First-principles data

With PET-OMat-S (machine-learned potential), we obtain for Ti3Co3Ge2Si (P-6) ([11-20]–[1-100] shear strain: +4.5%) an E_strain of 6.572 meV atom⁻¹ and a shear stress τ of 3.461 GPa.

Calculations on Fe6PtNi (P4/mmm) (+1.5% [110] uniaxial strain) with DFT-PBEsol yield a lattice parameter a of 3.959 angstrom, a density of 10.33 g/cm^3, a ⟨dNN⟩ of 2.468 angstrom, a shortest bond length from Ni to its first coordination sphere of 2.445 angstrom, a maximum distance from Ni to its first-shell neighbors of 2.445 angstrom and a mean strain normal to the load axis of -0.636 %.

Calculations on AlB3N4 (P-6m2) with PBE0 yield a calculated minimum direct energy gap of 5.690 eV.

Calculations on In2Ga3AlAs6 (P3m1) (+0.5% (0001) biaxial strain) with DFT-PBEsol yield an E_strain of 0.463 meV atom⁻¹ and a mean in-plane stress (negative in compression) of 0.669 GPa.

Calculations on ScInSi2O7 (C2) (-2% (001) biaxial strain) with DFT-PBEsol yield a cell volume per atom of 11.6 Å3/atom.

With PET-OMat-S (machine-learned potential), we obtain for Li2AgAuPd2O4 (Pmm2) (+2% (100) biaxial strain) a cell volume per atom of 13.2 Å3/atom.

Calculations on SnSi3C2Ge2 (Cm) (+1% [100] uniaxial strain) with DFT-PBE yield a lattice parameter a of 12.13 angstrom, a b-axis length of 3.620 angstrom, a cell length c of 6.350 angstrom, a density of 4.489 g/cm^3, a ⟨dNN⟩ of 2.090 angstrom and a shortest bond length from Si to its first coordination sphere of 1.885 angstrom.

Calculations on zinc selenide with DFT-PBE yield a density of 5.071 g/cm^3, a ⟨dNN⟩ of 2.485 angstrom, a lattice parameter a of 5.740 angstrom and an average distance from the Se site to its 4 nearest neighbors of 2.485 angstrom. Experiment gives it a density of 5.262 g/cm³ (zincblende) and a = 5.666 Å (zincblende (B3)).